r2SCAN+rVV10 run on cubic Mg2Sn (110) with a cubic SrTiO3 (110) overlayer finished: work of separation W_sep = 1.51 J/m2, minimum interfacial distance = 1.94 Å, dipole potential step across the interface = -0.198 eV